We ran r2SCAN meta-GGA on an O atom (bonded to 1 In and 2 Ga; 3.38 Å from the defect) at interstitial H (charge +1; as a hydroxyl; nearest metals In at 2.6 Å, Ga at 2.6 Å, In at 2.8 Å, In at 3.1 Å and In at 3.1 Å) in amorphous In-Ga-Zn oxide (In:Ga:Zn = 3:2:1) (remark: not checked against measurements; a learned potential made the glass; includes a lasting rearrangement of the glass; without the cell's charged background, about 0.2 eV higher per unit of positive charge; with the core hole its sign may differ) and found that its O 1s binding energy shift in the initial-state approximation, relative to the O mean in the pristine film is -0.12 eV and its O 1s binding energy shift in the initial-state approximation, relative to the same atom without the defect is -0.25 eV. When Al in place of one Ru atom 2.3 Å below the stepped Ru(10-15) surface is calculated with r2SCAN+rVV10 on rescaled rev-vdW-DF2 geometries (remark: the same calculation in rev-vdW-DF2 missed its lab check on pure metals), the substitution energy of Al for Ru relative to bulk Al and bulk Ru is -1.17 eV and the segregation energy relative to the equivalent site 3.9 Å below the surface (negative if this site is favored) is -0.36 eV.